gas-phase reaction MoO2(OMe)2 → MoO2(OMe) + OMe by a collision-limit estimate on ωB97M(2)//PBE0-D3(BJ) (remark: not checked against measurements) -> log10 of the upper limit to the high-pressure-limit rate constant (s⁻¹) at 200 °C -25.3, log10 of the upper limit to the high-pressure-limit rate constant (s⁻¹) at 300 °C -17.5, log10 of the upper limit to the high-pressure-limit rate constant (s⁻¹) at 400 °C -12.0
gas-phase reaction InMe2(nBu) → InMe2 + nBu by a collision-limit estimate on r²SCAN-D4//PBE0-D3(BJ) (remark: not checked against measurements) -> log10 of the upper limit to the high-pressure-limit rate constant (s⁻¹) at 200 °C -4.8, log10 of the upper limit to the high-pressure-limit rate constant (s⁻¹) at 300 °C -0.5, log10 of the upper limit to the high-pressure-limit rate constant (s⁻¹) at 400 °C 2.5
gas-phase reaction SiH3(NMe2) → SiH2(NMe2) + H by a collision-limit estimate on ωB97M-V//PBE0-D3(BJ) (remark: not checked against measurements) -> log10 of the upper limit to the high-pressure-limit rate constant (s⁻¹) at 200 °C -24.6, log10 of the upper limit to the high-pressure-limit rate constant (s⁻¹) at 300 °C -17.4, log10 of the upper limit to the high-pressure-limit rate constant (s⁻¹) at 400 °C -12.3
the gas-phase reaction BF(OH)2 → BF(OH) + OH by a collision-limit estimate on PBE0-D3(BJ) (remark: not checked against measurements) -> log10 of the upper limit to the high-pressure-limit rate constant (s⁻¹) at 200 °C -47.9, log10 of the upper limit to the high-pressure-limit rate constant (s⁻¹) at 300 °C -36.3, log10 of the upper limit to the high-pressure-limit rate constant (s⁻¹) at 400 °C -28.2